First-principles data

With kinetic Monte Carlo on r2SCAN, we obtain for oxygen on Pt_ML/Ru(0001) exposed to 300 L O2 at 600 K a coverage of adsorbed oxygen of 0.00 ML.

With kinetic Monte Carlo on PET-MAD (a learned potential), we obtain for oxygen on W(110), after 10 L of O2 at 300 K a coverage of adsorbed oxygen of 0.73 ML.